DFT results

DFT-PBEsol run on trirutile ZnTa₂O₆ finished: B0 = 200 GPa
SevenNet-0 (machine-learned potential) run on TaRu₃Co₂ [P-6m2] finished: B0 = 199 GPa
MACE-MPA-0 (machine-learned potential) run on Ta₄Mo [R-3m] finished: B0 = 224 GPa
DFT-HSE06 run on TiTaHfAl₅ [P4/mmm] finished: B0 = 124 GPa
DFT-PBEsol run on Li2ZnSiS2Te2 [C2] finished: B0 = 40 GPa
PET-MAD-S 1.6 (machine-learned potential) run on CsLi₂Bi [Pmmn] finished: B0 = 15 GPa
DFT-PBEsol run on ZrAg₅Sb [P4/mmm] finished: B0 = 94 GPa
DFT-PBEsol run on HfZrVN₂ [R3m] finished: B0 = 229 GPa
DFT-PBEsol run on CsKPb₂O₃ [C2] finished: B0 = 20 GPa
DFT-PBEsol run on Cs3FI2 [P-3m1] finished: B0 = 13 GPa
DFT-PBEsol run on SrGa₂Ge₂O₈ [P-3] finished: B0 = 87 GPa
DFT-PBEsol run on CsRbLi₄Br₆ [C2/m] finished: B0 = 20 GPa